With optB88-vdW//rev-vdW-DF2, we obtain for CH3OH* → CH2OH* + H* on Ir(211) precovered with 9.1 CO/nm² (in-plane cell area 1.09 nm²) (remark: the same calculation in rev-vdW-DF2 missed its lab check on clean surfaces' barriers; the layer rearranges into a higher form than its reference, and a lower one may exist) a reverse activation barrier from the separately adsorbed products of 0.68 eV. With rev-vdW-DF2, we obtain for the reaction NH3* + F* → NH2* + HF* on Mo(321) precovered with 10.8 F per nm² (1.11 nm² cell) (remark: this method missed its lab check on clean surfaces' barriers) a reverse activation barrier from the separately adsorbed products of 0.39 eV. With optB88-vdW//rev-vdW-DF2, we obtain for the reaction MoO2Br2* → MoO2Br* + Br* on Si-terminated tetragonal MoSi2(112) precovered with 12.1 O per nm² (1.24 nm² cell) (remark: the same calculation in rev-vdW-DF2 missed its lab check on clean surfaces' barriers; the surface itself rearranges; the layer rearranges into a higher form than its reference, and a lower one may exist; the layer has a lower arrangement that the search missed; may include a further rebuilding of the surface) a reverse activation barrier from the separately adsorbed products of 2.44 eV. With RPBE//rev-vdW-DF2, we obtain for the surface reaction SiH2Cl2* → SiHCl2* + H* on CsCl-type RuSi (110), Ru/Si-terminated, carrying 14.4 Si per nm² beforehand (in-plane cell area 0.97 nm²) (remark: the surface itself rearranges) a reverse activation barrier from the separately adsorbed products of 1.23 eV. With RPBE//rev-vdW-DF2, we obtain for the reaction CoCl2* + Si* → CoCl* + SiCl* on Si-terminated CoSi2(111) precovered with 16.1 Si per nm² (in-plane cell area 1.12 nm²) (remark: the barrier may be too low, as DFT didn't follow the whole path; DFT didn't follow the whole path) a reverse activation barrier from the separately adsorbed products of 0.44 eV. Calculations on the surface reaction SiH3CH3(a) → CH3(a) + SiH3(a) on Si-terminated NiSi2(111) with Cl preadsorbed at 9.5 atoms nm⁻² (in-plane cell area 1.15 nm²) with r2SCAN+rVV10//rev-vdW-DF2 (remark: the same calculation in rev-vdW-DF2 missed its lab check on clean surfaces' barriers; the surface itself rearranges; the layer rearranges into a higher form than its reference, and a lower one may exist; the barrier may be too high, as the path starts above the reactants' lowest state) yield a reverse activation barrier from the separately adsorbed products of 2.20 eV. With optB88-vdW//rev-vdW-DF2, we obtain for the surface step CH3CH2OH* + O* → CH3CH2O* + OH* on an Ru(0001) slab carrying 9.8 preadsorbed O atoms per nm² (in-plane cell area 1.02 nm²) (remark: the same calculation in rev-vdW-DF2 missed its lab check on clean surfaces' barriers) a reverse activation barrier from the separately adsorbed products of 0.12 eV and an energy of the transition state less that on the clean surface, both relative to the gas of 0.47 eV. Calculations on the loss of one N atom from adsorbed N2O to the Rh(111) surface, leaving NO* and N*, at an oxygen precoverage of 9.9 atoms per nm² (in-plane cell area 1.01 nm²) with optB88-vdW//rev-vdW-DF2 (remark: the same calculation in rev-vdW-DF2 missed its lab check on clean surfaces' barriers; the layer rearranges into a higher form than its reference, and a lower one may exist; the barrier may be far too high, as the path may not begin at the reactant's lowest pose; the search may have missed a lower arrangement of the layer; the saddle is mainly another motion than the bond's breaking) yield a reverse activation barrier from the separately adsorbed products of 1.08 eV. With r2SCAN+rVV10//rev-vdW-DF2, we obtain for SiH2I2* → SiH2I* + I* on Co/Si-terminated CoSi(100) with 0.6 iPr-dad per nm² (1.56 nm² cell, iPr-dad: 1,4-diisopropyl-1,4-diazabutadiene) (remark: the same calculation in rev-vdW-DF2 missed its lab check on clean surfaces' barriers; the energy of spin polarization is rev-vdW-DF2's; the slab's lower magnetic state isn't used) a reverse activation barrier from the separately adsorbed products of 0.93 eV. With r2SCAN+rVV10//rev-vdW-DF2, we obtain for the formation of Al(CH3)2* and Cl* from Al(CH3)2Cl* on the Al/Ni-terminated NiAl(110) slab with CH3 preadsorbed at a surface density of 7.5 nm⁻² (in-plane cell area 0.94 nm²) (remark: the same calculation in rev-vdW-DF2 missed its lab check on clean surfaces' barriers; the layer rearranges into a higher form than its reference, and a lower one may exist; an adsorbed state may be short-lived; the layer has a lower arrangement that the search missed; the barrier may be far too high, as the path may not begin at the reactant's lowest pose) a reverse activation barrier from the separately adsorbed products of 0.83 eV. Calculations on the reaction SiH3Cl* → SiH3* + Cl* on Si-terminated MnP-type RhSi(011) (axes b < a < c) precovered with 4.4 PF3 per nm² (in-plane cell area 1.58 nm²) with rev-vdW-DF2 (remark: this method missed its lab check on clean surfaces' barriers) yield a reverse activation barrier from the separately adsorbed products of 1.79 eV and an energy of the transition state relative to the gas-phase reactant of 1.07 eV. Calculations on the reaction Si2H6* → 2 SiH3* on Ni-terminated δ-Ni2Si(100) (axes b < a < c) precovered with 2.9 PF3 per nm² (1.05 nm² cell) with rev-vdW-DF2 (remark: this method missed its lab check on clean surfaces' barriers; the layer rearranges into a higher form than its reference, and a lower one may exist; the barrier may be too high, as the path starts above the reactants' lowest state; the saddle has no imaginary mode on a rigid slab; the barrier may be too low, as DFT didn't follow the whole path; an earlier saddle may be higher) yield a reverse activation barrier from the separately adsorbed products of 1.44 eV. Calculations on SiH4* + Cl* -> SiH3* + HCl* on Ni/Si-terminated NiSi(111), Cl precoverage 6.9 per nm² (in-plane cell area 1.16 nm²) with rev-vdW-DF2 (remark: this method missed its lab check on clean surfaces' barriers; the surface itself rearranges; DFT didn't follow the whole path) yield a reverse activation barrier from the separately adsorbed products of 1.19 eV. With optB88-vdW//rev-vdW-DF2, we obtain for the reaction Si3H8* + F* → SiH3SiH2SiH2* + HF* on Si-terminated PtSi(011) (axes b < a < c) precovered with 5.1 F per nm² (in-plane cell area 1.58 nm²) (remark: the same calculation in rev-vdW-DF2 missed its lab check on clean surfaces' barriers) a reverse activation barrier from the separately adsorbed products of 1.40 eV.